AuZn(111) (Pm-3m) on Cu3Al(100) (Pmmn) was studied in r²SCAN+rVV10, where its work of separation equals 2.44 J/m², its minimum interfacial distance equals 2.56 angstrom and its CPD equals -0.33 eV.

PdIn on Si(001) was studied in r2SCAN, where its interface energy equals 0.60 J/m².

Within r2SCAN, the interface between ZrNi2Si2 and SiGe(110) is found to have an interface energy of 1.35 J/m².

Im-3m Ta(110) on R3m BaTiO3(11-20) was studied in r²SCAN+rVV10 with HSE06 band edges (remark: this method failed a lab check: a barrier's change between two metals on one substrate), where its Schottky barrier to the conduction band equals 0.25 eV and its Schottky barrier to the valence band equals 3.42 eV.

1L-phosphorene/1L-In2Se3-tet was studied in r²SCAN+rVV10, where its binding energy between the layers equals 15.02 meV Å⁻², its interlayer distance d equals 3.492 angstrom and its interfacial dipole shift equals 0.054 eV.

YScO3(110) (Pnma) covered by PdCoO2(0001) (R-3m) was studied in r²SCAN+rVV10 with HSE06 band edges (remark: this method failed a lab check: a barrier's change between two metals on one substrate), where its Schottky barrier to the conduction band equals 3.69 eV and its Schottky barrier to the valence band equals 2.62 eV.

Within r²SCAN with HSE06 band edges, the interface between Pt2Ge and GaN(10-10) (remark: this method failed its lab check) is found to have a Schottky barrier to the conduction band of 1.32 eV and a Schottky barrier to the valence band of 1.83 eV.

BiPO4(10-10) (P3121) on Ca4Sb2O(001) (I4/mmm) was studied in r²SCAN+rVV10, where its minimum interfacial distance equals 2.13 angstrom.